Simulation summary

r2SCAN gives ScHfCoSi₂ [C2/m, #12] a rigidity modulus of 101 GPa, a Young's modulus of 247 GPa, a Poisson's ratio of 0.22, a calculated density of 7.21 g/cm^3, a bulk modulus of 149 GPa and a Ranganathan–Ostoja-Starzewski anisotropy index of 0.07.
r2SCAN gives CaY₃In₂ [Pmma, #51] a rigidity modulus of 33.6 GPa, a Young's modulus of 82.6 GPa, a Poisson's ratio of 0.23, a calculated density of 5.16 g/cm^3, a bulk modulus of 50.7 GPa and a Ranganathan–Ostoja-Starzewski anisotropy index of 0.19.